Calculated properties

- Hf5 N6 O3 Zr1 (Cm): r2SCAN (remark: doubtful: it includes the strain energy of another functional's geometry) formation energy -2.46 eV per atom
- ZrMoTe8 (P422): PET-OMat-S (machine-learned potential) formation energy -0.35 eV per atom
- AuIn2Sb2 (P2/c): PBEsol formation energy -0.06 eV per atom
- Hg1 Sb1 Te2 (P-6m2): MACE-MPA-0 (machine-learned potential) formation energy 0.01 eV per atom
- TiRuGe2O8 (Imm2): PBEsol formation energy -1.84 eV per atom
- Ba1 Hf2 Se12 Sr1, two-dimensional crystal: PBEsol formation energy -0.88 eV per atom
- In2AlGaP3As (Cm): AM05 (remark: doubtful: it includes the strain energy of another functional's geometry) formation energy -0.31 eV per atom
- Al1 N6 Sc2 Y3 (P3m1): LDA (remark: doubtful: it includes the strain energy of another functional's geometry) formation energy -2.23 eV per atom
- yttrium oxyiodide (YOI) (P4/nmm), two-dimensional crystal, 1L nanosheet: PBEsol (remark: doubtful: it includes the strain energy of another functional's geometry) formation energy -2.92 eV per atom
- Al2ZnO4 spinel: LDA formation energy -3.03 eV per atom; vs experiment: formation enthalpy -2067 kJ/mol, or -3.06 eV/atom (cubic)
- GaAlS3 (C2/m): r2SCAN formation energy -1.00 eV per atom
- lithium aluminate (LiAlO2) (P41212): SevenNet-0 (machine-learned potential) formation energy -2.77 eV per atom; vs experiment: formation enthalpy -1188.7 kJ/mol (γ, 298.15 K, solution calorimetry)
- O8 Ru2 Ti1 W1 (Cmm2): PBE formation energy -1.81 eV per atom
- Br6 Cs2 Mg1 Ti1 (P-3m1): PET-OMat-S (machine-learned potential) formation energy -1.65 eV per atom
- CoNiGeSi (Pmn21): PBEsol (remark: doubtful: it includes the strain energy of another functional's geometry) formation energy -0.47 eV per atom
- Al1 Ga1 O3 (R3c): SevenNet-l3i5 (machine-learned potential) formation energy -2.41 eV per atom